{"formula": "NbMoSe4", "sg": "P-3m1", "xc": "GFN1-xTB (tight binding)", "remark": "doubtful: it relaxed to a cell whose proportions differ from the given one's by over 8%", "volume [Å³ per atom]": 19}
{"formula": "FePd7", "sg": "Fm-3m", "case": "+1.5% biaxial strain in the (110) plane", "xc": "PBEsol", "density of states within about 0.2 eV of the Fermi level [states/eV per atom]": 1.339, "spin polarisation near the Fermi level [%]": -32.81, "largest spin moment on one atom [μB]": 3.315, "magnetocrystalline anisotropy (positive for an easy axis) [meV/atom]": 0.003, "magnetocrystalline anisotropy per volume (positive for an easy axis) [MJ/m³]": 0.037, "orbital moment of the most magnetic element [μB]": 0.079}